Task: estimate the DFT-HSE06 result for a Si dangling bond (backed by three O) with P in place of the Si near the interface of SiO2 on Si(001) (model 2) (2.6 Å into the amorphous SiO2 from interface 1) (remark: one site in one model; not checked against measurements).
Answer: passivation reaction energy (negative if exothermic) exchanging atoms with black P and Si (Fermi level at mid-gap of Si) 0.43 eV

Q: What does DFT-HSE06 give for a Si dangling bond (backed by two C and one N) with P in place of the Si near the interface of nitrided SiO2 on 4H-SiC(11-20) (0.7 Å into the 4H-SiC from interface 2) (remark: one site in one model; not checked against measurements)?
A: The passivation reaction energy (negative if exothermic) exchanging atoms with black P and Si (Fermi level at mid-gap of 4H-SiC) is 0.04 eV.